Calculated properties

r²SCAN predicts that Nb5Se2 (space group I4/mmm) has an E_form of -0.52 eV/atom.
r²SCAN predicts that C3H3N3Cl4 (space group C2) has a net magnetic moment μ of 0.00 Bohr magnetons per atom.
GGA-PBE predicts that Ca2Pd9B6 (space group P6/mmm) has an average volume per atom of 14.8 Å^3/atom.
r²SCAN predicts that TiO2 (space group Pbcn) has a crystallographic density Dx of 4.28 g/cm^3 and an E_coh of 6.77 eV/atom. In the lab, TiO2 (phase not stated) shows a density of 4.1 g/cm³ and a cohesive energy of 6.45 eV per atom (heats of formation).
HSE gives Cs2BeMn2Te4 (space group Ibam) a calculated minimum direct energy gap of 2.88 eV.
HSE gives SrSi2O5 (space group Pmn21) a calculated VBM–CBM gap of 6.55 eV.
r2SCAN+U predicts that Rb11Ni4Te3O19 (space group P1) has an E_form of -1.45 eV/atom.
r²SCAN gives Cs2Pd3Tl4In (space group R-3m) an E_form of -0.30 eV/atom.
r²SCAN gives PrMg5Pt3 (space group Amm2) a min. plasma freq. over all directions of 3.62 eV, a max. eigenvalue of the ωp tensor of 4.76 eV, an rms Fermi velocity of 5.70 10⁵ m/s, a ρλ figure of merit of 16.9 10⁻¹⁶ Ω m², a minimum ρλ over the transport axes of 14.5 10⁻¹⁶ Ω m² and a resistivity–mean free path product along the least favorable axis of 21.9 10⁻¹⁶ Ω m².
r2SCAN+rVV10 predicts that BaGe7P12 (space group R-3) has an average volume per atom of 21.5 Å^3/atom.
r²SCAN gives Cu2CrOsO6 (space group R3) an E_form of -1.20 eV/atom.
HSE predicts that Mg3Al2P4 (space group I222) has a calculated minimum direct energy gap of 2.39 eV, a crystallographic density Dx of 2.12 g/cm^3 and an energy above the convex hull of competing phases of 97 meV per atom.
PBEsol+DMFT at 600 K with a fixed double counting gives MnCo3C (space group Pm-3m) (double counting: fixed, kelvin: 600) a relative DMFT spectral weight of the magnetic ions at the poorer gap edge (taken as 0 for no gap or a gap set by a wide band) of 0.0 %.
HSE gives elpasolite Cs2NaLuF6 a calculated minimum direct energy gap of 8.85 eV, a crystallographic density Dx of 5.15 g/cm^3 and an energy above the convex hull of competing phases of -24 meV per atom.
r2SCAN+U predicts that NaCoO2 (space group I-42d) has a net magnetic moment μ of 0.00 Bohr magnetons per atom.
r2SCAN+rVV10 predicts that MnCl3 (space group C2/m) has a crystallographic density Dx of 2.91 g/cm^3, an energy above the convex hull of competing phases of -55 meV per atom and an E_coh of 3.26 eV/atom.
r2SCAN+rVV10 predicts that Nb3N3Br2F (space group Pmmn) has an average volume per atom of 19.1 Å^3/atom.
GGA-PBE predicts that HfCu (space group P21/m) has an average volume per atom of 17.2 Å^3/atom.
HSE gives NaInF4 (space group I41/amd) an E_form of -2.70 eV/atom.
GGA-PBE predicts that Ba3SeCl4 (space group I4/mcm) has a crystallographic density Dx of 4.22 g/cm^3, an energy above the convex hull of competing phases of 117 meV per atom and an E_coh of 4.13 eV/atom.
r²SCAN predicts that FeIr (space group Pm-3m) has a frozen-geometry energy gain of ferromagnetic over antiparallel order of -145.2 meV per magnetic atom, a change in ferromagnetic stabilization energy per 1% increase in volume of 8.12 meV per magnetic atom, a volume change on going from antiparallel to parallel spin order of 1.81 % and a ratio of local moment magnitudes in the ferromagnetic state to those in the antiferromagnetic state of 1.32.
r²SCAN gives CsIr(PO4)2 (space group C2/m) a crystallographic density Dx of 4.64 g/cm^3, an energy above the convex hull of competing phases of 11 meV per atom and an E_coh of 5.01 eV/atom.
r²SCAN predicts that M′-type SmTaO4 (remark: 4f moments left out) has a net magnetic moment μ of 0.00 Bohr magnetons per atom.
r²SCAN gives YAu2 (space group P6/mmm) an average volume per atom of 21.6 Å^3/atom.
r2SCAN+rVV10 gives Mn3VO3F3 (space group R3) a crystallographic density Dx of 4.57 g/cm^3, an energy above the convex hull of competing phases of 86 meV per atom and an E_coh of 5.14 eV/atom.
r2SCAN+rVV10 gives RbMn2AlO6 (space group P1) an average volume per atom of 13.9 Å^3/atom.
r²SCAN gives Tl2Te (space group Immm) a crystallographic density Dx of 7.36 g/cm^3, an E_coh of 2.42 eV/atom and an electronic DOS g(EF) of 0.064 per eV per atom. In the lab, Tl2Te (C2/c) shows a cohesive energy of 2.22 eV per atom (heats of formation).
r2SCAN+U fit to orders, Monte Carlo predicts that spinel MnFe2O4 (space group Fd-3m) (transition: Curie) has a Curie point from a fit to magnetic orderings of 536 K. In experiments on MnFe2O4 (Fd-3m), the Curie temperature is 585 K (spinel, single crystal, rapidly cooled from melting point).
PBEsol+DMFT at 600 K, paramagnetic predicts that TcO3 (space group P6/mmm) (double counting: following, kelvin: 600) has a DMFT bandgap Eg in the PM phase of 0.0 eV, a DMFT quasiparticle mass enhancement m*/mb of 1.2, a DMFT Sommerfeld coefficient per mole of formula units of 10.8 mJ/(mol K²), a maximum persistent local magnetic moment along one axis in the paramagnetic state (DMFT) of 0.3 Bohr magnetons and a maximum root-mean-square z component of the instantaneous local moment in DMFT of 1.69 Bohr magnetons.
r2SCAN+rVV10 gives Ge2SiO6 (space group Pmc21) a crystallographic density Dx of 4.74 g/cm^3 and an E_coh of 5.50 eV/atom.
r2SCAN+U gives LiMnWCl6 (space group P312) (remark: the magnetic order is undecided) a net magnetic moment μ of 0.22 Bohr magnetons per atom.
r²SCAN predicts that Pd2HgIn (space group Pm-3m) has a net magnetic moment μ of 0.00 Bohr magnetons per atom.